First-principles data

## Co3Zn [R-3m], (10-10) surface plane, 5.1 Å thick layer
DFT-r2SCAN results
DOS near EF (about ±0.2 eV): 0.671 states/eV per atom
spin polarization near EF: -55.41 %
maximum local spin moment: 2.081 Bohr magnetons

## Ru2CoAl2 [I4/mmm], (001) surface plane, 21.1 Å thick layer
DFT-PBEsol results
DOS near EF (about ±0.2 eV): 0.862 states/eV per atom
spin polarization near EF: -26.39 %
maximum local spin moment: 1.859 Bohr magnetons
magneto-crystalline anisotropy energy per atom (positive values indicate an easy axis): 0.043 meV per atom
orbital part of the moment on the most strongly magnetic element: 0.098 Bohr magnetons

## VS [P-6m2]
DFT (LDA) results
DOS near EF (about ±0.2 eV): 0.709 states/eV per atom
average Fermi velocity: 3.651 10⁵ m/s

## Ag3ZnIn8, film with its surfaces parallel to the (111) planes, approximately 11 Å thick
DFT-PBEsol results
remark: doubtful
DOS near EF (about ±0.2 eV): 0.430 states/eV per atom

## Cu2NiO3 [Pmmn], (010) surface plane, 14.0 Å thick layer
DFT (LDA) results
remark: not the ground state
DOS near EF (about ±0.2 eV): 0.820 states/eV per atom
spin polarization near EF: 5.19 %
maximum local spin moment: 1.017 Bohr magnetons

## MnFe2Ni3 [Amm2]
BLYP results
DOS near EF (about ±0.2 eV): 1.221 states/eV per atom
spin polarization near EF: -13.96 %
maximum local spin moment: 2.614 Bohr magnetons

## MgSc4Al5 [P4/mmm], (110) surface plane, 8.9 Å thick layer
DFT-PBEsol results
DOS near EF (about ±0.2 eV): 0.726 states/eV per atom

## Sr4Mg3Zn2 [C2/m], (110) surface, 17.0 Å film
DFT-PBEsol results
DOS near EF (about ±0.2 eV): 0.907 states/eV per atom